DFT results

Compound; Space group; System; Method; Remark; Result
amorphous In-Ga-Zn oxide (In:Ga:Zn = 1:3:6); -; "O atom (bonded to 1 Ga and 3 Zn; 2.86 Å from the defect) at an O vacancy holding one H (charge -1; as H on metal; the missing O was bonded to 4 Zn; nearest metals Zn at 1.6 Å, Zn at 1.8 Å, Zn at 1.8 Å, Zn at 2.3 Å and Zn at 3.1 Å)"; r2SCAN; "not checked against measurements; a learned potential made the glass; metals trap two of the electrons, and in HSE06 such forms are almost never as stable as charge +1; without the cell's charged background, about 0.2 eV higher per unit of positive charge; with the core hole its sign may differ"; "initial-state oxygen 1s core-electron binding energy minus its mean value in the film without defects 0.17 eV; initial-state contribution to the O 1s binding energy shift, referenced to the same atom with no defect present -0.19 eV"
the transition state of the gas-phase reaction Hf(MeCp)2(CH3)2 + cyclo[OSiH2OSiH2] → Hf(OSiH2OSiH2(cyclo[C(CH3)CHCHCHCH]))(MeCp)(CH3)2; -; "singlet path; second reactant: a molecular model of a siloxane ring of two Si; surface modeled: silica"; ωB97X-D3(BJ); -; "length of the developing silicon–carbon bond 2.10 Å; forming-bond Si-C Mayer BO 0.61"
Si4O5N2-covered Si(001); -; "regular Si-Si bond with added F (charge -1; 1.0 Å into the Si from the interface; nearest its centre are F at 0.4 Å, Si at 2.1 Å and O at 2.5 Å) in a stack"; PBEsol on HSE06 geometries; "atoms' shifts narrowly missed their lab check; one small model of the interface; atoms move off their sites; a bond of the stack has broken"; "initial-state Si 2p BE with the defect minus that without it, for one atom 2.1 Å from the defect center -0.97 eV; initial-state O 1s BE with the defect minus that without it, for one atom 2.5 Å from the defect center -0.58 eV; initial-state Si 2p BE with the defect minus that without it, for one atom 2.5 Å from the defect center -0.45 eV; initial-state O 1s BE with the defect minus that without it, for one atom 2.7 Å from the defect center -1.12 eV; initial-state Si 2p BE with the defect minus that without it, for one atom 2.9 Å from the defect center -0.27 eV; initial-state Si 2p BE with the defect minus that without it, for one atom 3.0 Å from the defect center -0.32 eV"
bare TiN(100); -; "C atom (in C4H13N2Si; bonded to 3 H and N; one of 4 alike) of the adsorbed product of the step SiH(NMe2)3 → SiH(NMe2)2* + NMe2*, coverage 0.86 per nm²"; RPBE ΔSCF on r2SCAN+rVV10 geometries; "its lab check passed, but had no case like this; the program warned about the relaxation's electronic state; the product may have lower forms; the hole is probably overscreened in this small cell; a charge-transfer final state, so the main line may lie higher"; EB(C 1s) (EF = 0, calibrated to one experimental line) 286.65 eV
one Sr atom on free-standing monolayer 1H-WS2 with two neighbouring S vacancies in the upper face; -; at the transition state for passing through; r2SCAN+rVV10; -; "out-of-plane position relative to the sheet center plane 0.58 Å; electrons lost by Sr according to Bader charge analysis 1.24 e; Hirshfeld magnetic moment of Sr 0.04 μB; M_tot 0.0 μB; distance of closest approach between Sr and S atoms 2.58 Å; distance of closest approach between Sr and W atoms 2.61 Å"
4H-CSi; -; magnesium–fluorine complex (MgSi–FC), 4H polytype, charge 0, spin 1/2, on the hexagonal site of C and the quasi-cubic site of Si, about C1 symmetry, nucleus: Si with 4 C at 1.87 to 1.90 Å, 3.11 Å from the atom with the most spin; r2SCAN on HSE06 geometries; this charge is never the stable one; Voronoi atomic spin population ρ 0.008 electrons
wurtzite AlN with Hf on 6.25% of the cation sites and compensating vacancies on 2.08% of the cation sites; -; (0001) film at +2% biaxial strain, one quasi-random Al44Hf3N48 cell, uniform polarization reversal through the layered hexagonal structure; r2SCAN; not checked against measurements; "polarisation switching barrier 230.7 meV per formula unit; reaction energy of polarization switching, E_final − E_initial, without dopant rearrangement 1.7 meV per formula unit; Ps = ΔP/2 along the c axis 118.6 μC/cm²"
hydroxylated m-HfO2(-111), 2.3 terminal OH nm⁻² and 2.3 bridging OH nm⁻²; -; ordered monolayer of the aminosilane C14H16F17NSi (O-H* + R-SiMe2(NMe2) → O-SiMe2R* + HNMe2, R = 1H,1H,2H,2H-perfluorodecyl), 2.29 molecules per nm², 1 per cell; BEEF-vdW on rev-vdW-DF2 geometries; "this kind of calculation missed its lab check; such changes were mostly too negative"; ΔΦ (vacuum level shift, no band bending) 0.86 eV
C2H5* dissociation to CH3CH* and H* on C54-phase TiSi2(131) with mixed Si/Ti termination (indexed with a < b < c); -; -; harmonic transition-state theory on RPBE//rev-vdW-DF2; -; "log10 of the rate constant of the forward reaction in s⁻¹ at 200 °C 4.8; log10 of the rate constant of the forward reaction in s⁻¹ at 300 °C 6.2; log10 of the rate constant of the forward reaction in s⁻¹ at 400 °C 7.2; log₁₀(k_−1/s⁻¹), reverse step, per site with θ = 1 for each reacting adsorbate, T = 300 °C 6.2"
MgO; -; vacancy–boron complex (VO–BMg), charge +2, spin 1/2, about Cs symmetry, nucleus: O with 6 Mg at 2.05 to 2.12 Å, 2.1 Å from the atom with the most spin, mean of 2 alike; r2SCAN on HSE06 geometries; in a test radical the isotropic part was over 25% off the all-electron value; "isotropic ¹⁷O HFCC -21.7 MHz; ¹⁷O dipolar hyperfine coupling T (A∥ = a_iso + 2T) -3.91 MHz"
NTa; P-62m; Ar at a vacancy trap on the N sublattice, Ar next to 5 Ta and 4 N; r2SCAN; rough, from a coarse k-mesh; trace of the relaxation volume tensor 13.0 Å3
Al3Ir; P63/mmc; -; r2SCAN; -; Fermi-level density of states D(EF) of the bulk crystal 0.224 states/(eV atom)